Simulation summary

1. Sc3GaO6 (space group R3), at 20 GPa: PBE0 computed bandgap energy 6.9 eV
2. LiEuGa (space group P63mc): PBE+U max. atomic spin moment ms 6.780 μ_B
3. L12 FePd3: EAM (force field) polycrystalline longitudinal sound velocity 4.977 km s⁻¹, polycrystalline transverse sound velocity 2.299 km s⁻¹, elastic-constant Debye temperature TD 319.6 K
4. PtCuAl4 (space group P4/mmm): EAM (force field) lowest optical phonon frequency at Γ (imaginary shown as negative) -83.93 1/cm